DFT results

formula, symmetry, case, method, remark, result
tetragonal La-Sc-Al compound LaScAl2, P4/mmm, -, DFT-HSE06, -, DOS near EF (about ±0.2 eV) 0.407 states/eV per atom; mean Fermi velocity ⟨vF⟩ 5.386 10⁵ m/s
Pd6Au5Ag, P2/m, "(001) surface, 20.6 Å film", DFT-PBEsol, -, DOS near EF (about ±0.2 eV) 0.719 states/eV per atom
Sc-Ga-Al compound ScGaAl, -, "(001)-oriented slab, thickness t ≈ 8 Å (ordered-cell indices), Ge substitution at the outermost Ga sites", PBEsol+SOC, doubtful, DOS near EF (about ±0.2 eV) 0.668 states/eV per atom
rhombohedral aluminum niobium carbide AlNbC2, R-3m, -, WC, -, DOS near EF (about ±0.2 eV) 0.191 states/eV per atom; mean Fermi velocity ⟨vF⟩ 6.747 10⁵ m/s
orthorhombic Ru-Ga-Al compound Ru3GaAl2, Cmmm, -, OFR2, -, DOS near EF (about ±0.2 eV) 0.812 states/eV per atom
orthorhombic La-Co-Ga compound LaCo2Ga5 (010) surface, Immm, 6.8 Å thick film, DFT-PBEsol, -, DOS near EF (about ±0.2 eV) 0.478 states/eV per atom
tetragonal La2NTe (100) surface, P4/nmm, 9.4 Å thick film, rMS-RPBEl, -, DOS near EF (about ±0.2 eV) 0.642 states/eV per atom
orthorhombic tungsten molybdenum germanide WMo2Ge6 (010) surface, Immm, 4.1 Å thick film, DFT-PBEsol, -, DOS near EF (about ±0.2 eV) 1.277 states/eV per atom
Mg3Si2, P43212, "(100) surface, 7.8 Å film", DFT-PBEsol, -, DOS near EF (about ±0.2 eV) 0.291 states/eV per atom
tetragonal yttrium scandium tin oxide Y2Sc4Sn3O2 (101) surface, I4/mmm, 12.8 Å thick film, optB88-vdW, -, DOS near EF (about ±0.2 eV) 0.640 states/eV per atom
tetragonal Mg-Au-Ag compound Mg2Au2Ag (100) surface, P4/mbm, 11.2 Å thick film, HISS, -, DOS near EF (about ±0.2 eV) 0.328 states/eV per atom
tetragonal Ta-Ru-Co compound TaRuCo2 (100) surface, I4/mmm, 5.5 Å thick film, DFT-r2SCAN, -, DOS near EF (about ±0.2 eV) 1.419 states/eV per atom